Calculated properties

1. Na2RaSnSe4 in I-42m: r²SCAN mass per unit volume 4.718 g/cm3, average nearest-neighbour interatomic distance 2.741 Å, cell parameter a 7.632 Å, c lattice constant 8.539 Å, mean Na–neighbor distance (4 nearest neighbors) 2.854 Å
2. NaGaTe2 in P-4m2: HSE06 mass per unit volume 4.211 g/cm3, average nearest-neighbour interatomic distance 2.750 Å, cell parameter a 4.287 Å, c lattice constant 7.465 Å, Ga-site bond length averaged over the 4 nearest neighbours 2.648 Å